Q: What does PBEsol give for Hf5TaVC3 (hafnium tantalum vanadium carbide) (P3m1, No. 156) (at 3 GPa)?
A: The density of states within about 0.2 eV of the Fermi level is 0.572 states/eV per atom, the spin polarisation near the Fermi level is -0.54 % and the largest spin moment on one atom is 0.880 μB.

Q: What does MACE-MPA-0 (machine-learned potential) give for Mg2AlSi2 (Immm)?
A: The lowest optical phonon at the zone centre (negative if imaginary) is 119.4 cm⁻¹.

Q: What does r2SCAN give for Hg6S4SeTe (P3m1, No. 156)?
A: The volume is 28 Å³/atom.

Q: What does r²SCAN+D3(BJ) give for C10H6Se2 (P-1, No. 2) (at 0.5 GPa)?
A: The hole mass (harmonic mean over directions) is 1.904 m_e.

Task: estimate the PBEsol+SOC result for Ti2Ag (Cmmm).
Answer: density of states within about 0.2 eV of the Fermi level 1.645 states/eV per atom, largest spin moment on one atom 0.381 μB and largest orbital moment on one atom, in size 0.004 μB

Q: What does SevenNet-0 (machine-learned potential) give for FePt2Ni8 (C2/m)?
A: The bulk modulus is 230 GPa.

Q: What does HSE12s give for CrIn12 intermetallic (Im-3, No. 204) (remark: not the ground state)?
A: The calculated band gap is 0.0 eV.

Task: estimate the PBEsol result for MnFePtNi5 (P4/mmm) (on the lattice of MnFeCoNi5).
Answer: net magnetic moment 1.1 μB/atom

Task: estimate the LDA result for VFeCoNi intermetallic (Pmmm, No. 47).
Answer: net magnetic moment 0.4 μB/atom

Q: What does r²SCAN+rVV10 give for C8H32B6CrO2 (P2_1/c, No. 14) (at 1.5 GPa) (remark: not the ground state; doubtful: the cells may be in different spin or electronic states, so their differences needn't come from the stated change; without LO-TO splitting)?
A: The highest zone-center phonon frequency is 3144 cm-1.

Task: estimate the HSE06 result for In2F3 (indium fluoride) (C2/m, No. 12).
Answer: shortest distance from F to its first shell of neighbours 2.169 Å and longest distance from F to its first shell of neighbours 2.897 Å

Q: What does PBEsol give for Cr4Mo intermetallic (R-3m, No. 166) (remark: without LO-TO splitting)?
A: The highest zone-center phonon frequency is 306 cm-1.

Task: estimate the PBEsol result for L12 Pd3Au.
Answer: lowest optical phonon at the zone centre (negative if imaginary) 129.2 cm⁻¹

Task: estimate the DD-PBE0 result for PbMg2ZnTe4 (Pmm2) (on the lattice of HgMg2ZnTe4).
Answer: calculated smallest direct gap 1.991 eV

Q: What does r2SCAN give for ordered Hf0.2Zr0.8Zn (P4/mmm, No. 123) (+1.6% uniaxial strain along [100], other dimensions held)?
A: The density of states within about 0.2 eV of the Fermi level is 0.261 states/eV per atom, the energy relative to the unstrained cell is 2.105 meV/atom and the uniaxial stress, positive in tension is 2.293 GPa.

Task: estimate the PBEsol result for CsCrS2 (Immm) (spins alternating (100) planes).
Answer: volume 28 Å³/atom

Q: What does r2SCAN give for double perovskite Ba2YSbO6 (Fm-3m, No. 225) (+6.75% shear strain between [110] and [001])?
A: The calculated smallest direct gap is 4.609 eV.

Q: What does PBEsol give for pyrochlore La2Sn2O7 (+1.5% uniaxial strain along [110])?
A: The energy relative to the unstrained cell is 1.961 meV/atom and the uniaxial stress, positive in tension is 3.120 GPa.

Q: What does SOGGA11 give for Sc6ZrTa (Pmm2) (remark: doubtful: it includes the strain energy of another functional's geometry)?
A: The formation energy is 0.1 eV/atom.

Q: What does r2SCAN give for Co6N (cobalt nitride) (P-31m, No. 162) (spins alternating (0001) planes)?
A: The density of states within about 0.2 eV of the Fermi level is 0.870 states/eV per atom and the largest spin moment on one atom is 1.553 μB.

Task: estimate the HSE06 result for Nb3W5 intermetallic (Im-3m, No. 229).
Answer: formation energy -0.1 eV/atom

Task: estimate the EV93 result for ordered PdTe0.5Se1.5 (Pc, No. 7) (+1.5% biaxial strain in the (010) plane).
Answer: calculated band gap 0.0 eV

Task: estimate the SevenNet-l3i5 (machine-learned potential) result for BeHg4Se3Te2 (Imm2, No. 44) (remark: without LO-TO splitting).
Answer: highest zone-center phonon frequency 409 cm-1

Q: What does r2SCAN give for Ga2Se2Te (I41md)?
A: The hole mass (harmonic mean over directions) is 0.484 m_e.

Q: What does rMS-RPBEl give for Hf2TaCo9 (R-3m) (+2.25% biaxial strain in the (0001) plane, other dimensions held)?
A: The density of states within about 0.4 eV of the Fermi level is 1.423 states/eV per atom.

Q: What does PBEsol give for Zn3SeTe2 (C222, No. 21)?
A: The mean electron effective mass is 0.05 m_e.

Q: What does PBEsol give for ZrIrNiSn intermetallic (R3m, No. 160) (+1.2% uniaxial strain along [11-20])?
A: The density of states within about 0.2 eV of the Fermi level is 0.773 states/eV per atom, the mean Fermi velocity is 3.026 10⁵ m/s, the energy relative to the unstrained cell is 0.318 meV/atom and the uniaxial stress, positive in tension is 0.909 GPa.

Task: estimate the HSE06 result for NbMoSe4 (niobium molybdenum selenide) (Cmm2, No. 35).
Answer: density of states within about 0.2 eV of the Fermi level 0.324 states/eV per atom

Task: estimate the PBEsol result for MgCdZn2O4 (magnesium cadmium zinc oxide) (Pm, No. 6) (+1% biaxial strain in the (010) plane) (remark: doubtful: the k-mesh, or the interpolation on it, may be too coarse).
Answer: static dielectric constant 10

Q: What does HSE06 give for Sn2H2Cl4 (P21/c) (at 0.5 GPa) (remark: doubtful)?
A: The mean electron effective mass is 1.34 m_e.

Task: estimate the HSE03+SOC result for ZnSnGePAs (P1) (+2% biaxial strain in the (001) plane, other dimensions held).
Answer: calculated band gap 0.3 eV

Q: What does rSCAN give for Pb7SnSe8 (lead tin selenide) (Fm-3m, No. 225)?
A: The volume is 29 Å³/atom.